Zn$_{4}$SSe$_{3}$ (P3m1), at 6 GPa
functional: HSE06 hybrid DFT
dilatation ΔV/V: -7.540 %

In$_{7}$N$_{3}$Sb$_{4}$ (R3), at 4 GPa
functional: r2SCAN meta-GGA
dilatation ΔV/V: -5.088 %

rhombohedral WS$_{2}$, at 6 GPa
functional: rev-vdW-DF2
dilatation ΔV/V: -8.543 %

NaZr$_{2}$BiTe$_{2}$ (R-3m), at 3 GPa
functional: r2SCAN meta-GGA
dilatation ΔV/V: -5.375 %

CsK$_{2}$Cu$_{3}$As$_{2}$ (R-3m), at 8 GPa
functional: r2SCAN meta-GGA
dilatation ΔV/V: -17.17 %

ScGaAlN3 (I4mm), at 4 GPa
functional: r2SCAN meta-GGA
dilatation ΔV/V: -1.678 %

InGaZnO$_{4}$ (R3m), at 10 GPa
functional: r2SCAN meta-GGA
dilatation ΔV/V: -4.836 %

La$_{4}$Sc (R-3m), at 0.5 GPa
functional: r2SCAN meta-GGA
dilatation ΔV/V: -1.861 %

MgCd$_{2}$S$_{2}$Te (P3m1), at 3 GPa
functional: HSE06 hybrid DFT
dilatation ΔV/V: -5.270 %

TiMoSi$_{2}$C$_{4}$ (P3m1), at 12 GPa
functional: r2SCAN meta-GGA
dilatation ΔV/V: -5.140 %

TlSe-type TlInTe$_{2}$, at 1.5 GPa
functional: r2SCAN meta-GGA
dilatation ΔV/V: -5.511 %

La$_{2}$FeZnO$_{6}$ (R-3), at 5 GPa
functional: DFT (PBEsol)
dilatation ΔV/V: -2.619 %

GaBP2 (P-4m2), at 4 GPa
functional: r2SCAN meta-GGA
dilatation ΔV/V: -3.118 %

Mg5CdPt4Au2 (I4/mmm), at 10 GPa
functional: r2SCAN meta-GGA
dilatation ΔV/V: -6.726 %

Sn5Ge2Si3 (R3m), at 1 GPa
functional: DFT (PBEsol)
dilatation ΔV/V: -1.813 %

anatase-type ZrO$_{2}$, at 8 GPa
functional: HSE06 hybrid DFT
dilatation ΔV/V: -3.862 %

SnGeSeTe (R3m), at 1 GPa
functional: r2SCAN meta-GGA
dilatation ΔV/V: -3.148 %

Si2GeSn (P3m1), at 1 GPa
functional: r2SCAN meta-GGA
dilatation ΔV/V: -1.348 %

InGa7Se6S2 (P3m1), at 1.5 GPa
functional: r2SCAN+D3(BJ)
dilatation ΔV/V: -4.407 %

Cu2Sb-type MnAlGe (P4/nmm), at 20 GPa
functional: r2SCAN meta-GGA
dilatation ΔV/V: -12.00 %

Sr$_{2}$Se$_{3}$ (I4$_{1}$md), at 2 GPa
functional: HSE06 hybrid DFT
dilatation ΔV/V: -4.880 %

NaCaAt$_{3}$ (P6$_{3}$/mmc), at 1 GPa
functional: r2SCAN meta-GGA
dilatation ΔV/V: -7.404 %

AlBP$_{2}$ (R3m), at 8 GPa
functional: r2SCAN meta-GGA
dilatation ΔV/V: -6.278 %

Al$_{2}$PSb (R3m), at 1 GPa
functional: DFT (PBEsol)
dilatation ΔV/V: -1.454 %

Pb$_{5}$Se$_{4}$Te (R-3m), at 6 GPa
functional: r2SCAN meta-GGA
dilatation ΔV/V: -9.350 %

InAlP$_{2}$ (P-4m2), at 1.5 GPa
functional: HSE06 hybrid DFT
dilatation ΔV/V: -1.797 %

SrZn$_{2}$P$_{2}$ (P-3m1), at 12 GPa
functional: DFT (PBEsol)
dilatation ΔV/V: -12.03 %

LuHAt$_{2}$ (P6$_{3}$/mmc), at 2 GPa
functional: HSE06+D3
dilatation ΔV/V: -7.909 %

Sr$_{2}$Cr$_{3}$As$_{2}$O$_{2}$ (I-4m2), at 4 GPa
functional: r2SCAN meta-GGA
dilatation ΔV/V: -5.030 %

SrTe (P63/mmc), at 3 GPa
functional: HSE06 hybrid DFT
dilatation ΔV/V: -7.294 %

AgTlI$_{2}$ (I4/mcm), at 3 GPa
functional: HSE06 hybrid DFT
dilatation ΔV/V: -11.78 %

Mg$_{5}$CdZn$_{2}$O$_{8}$ (P4/mmm), at 2.5 GPa
functional: HSE06 hybrid DFT
dilatation ΔV/V: -1.471 %